Simulation summary

Within r2SCAN on r2SCAN+rVV10 geometries, a Si atom (bonded to 3 O and C, and to O of the surface) of intact adsorbed (3-aminopropyl)triethoxysilane on (1̄11)-oriented monoclinic HfO₂ after surface hydroxylation (2.3 × 10¹⁴ terminal and 2.3 × 10¹⁴ bridging OH groups/cm²) (surface concentration Γ = 0.76 nm⁻²) (remark: partly dissociated, with a bond stretched by over 18%; a bond of the surface opens) is found to have a ground-state q_Bader(Si) of 3.12 e, a Q_Bader of Si (final state, incl. core-hole charge) of 2.96 e and a number of electrons gained by the adsorbate on core-hole formation from Bader analysis, which overestimates the charge transfer of 0.28.
The reaction Si-O + HF → Si-F + H-O of one molecule with one Si-O bond in P-doped silica glass (PSG, atomic P/Si = 1/8, Si₃₂P₄O₇₄ supercell) (product structure from scission of a representative 1.6 Å bond in a 156° Si–O–Si bridge, target Si originally bound to 4 O, departing O to 2 Si) was studied in r2SCAN+rVV10 (remark: the glass is a bond-switching model), where its atoms-in-molecules (AIM) charge on the Si undergoing attack equals 3.28 e, its Bader charge of the leaving oxygen equals -1.46 e, its QTAIM charge of the molecule's F atom equals -0.85 e and its QTAIM charge of the transferred H atom equals 0.66 e.